Computed values

A neutral Zr vacancy in Y2Zr2O7 pyrochlore (44-atom cell, from the pure elements) was studied in rev-vdW-DF2 (remark: doubtful: it includes the strain energy of another functional's geometry), where its ΔE_f equals 16.06 eV.